Computed values

Task: estimate the LC-ωPBE-D3(BJ)/SMD//B3LYP-D4 result for Si-O bond cleavage in Si(OH)3-OH by HF in aqueous solution (6 further explicit waters, etchant at 1 mol/L, associative path) (remark: this method missed its lab check).
Answer: Gibbs free energy barrier at 25 °C (largest rise from the reactants or any preceding minimum) 62.5 kJ mol⁻¹ and log10 of the Eyring rate constant per bond (s⁻¹) at 25 °C and 1 M etchant 1.8

Q: What does PBEsol ΔSCF on r²SCAN+rVV10 geometries give for a surface Si atom (bonded to H and 2 Si, and to N of the adsorbate; 0.1 Å above the adsorbate-free surface's top heavy atom) beside intact adsorbed NH2 on silicon (100) surface in the 2×1 reconstruction with one hydrogen atom bonded to each dimer atom (coverage 0.85 per nm²) (remark: its lab check passed, but had no case like this; at best metastable, as a reacted form is lower; a bond of the surface opens)?
A: The Si 2p3/2 core ionization energy (relative to the vacuum level of the surface with no adsorbate, calibrated using one experimental peak) is 104.59 eV and the Si 2p3/2 chemical shift referenced to the substrate's own Si 2p3/2 line is 0.60 eV.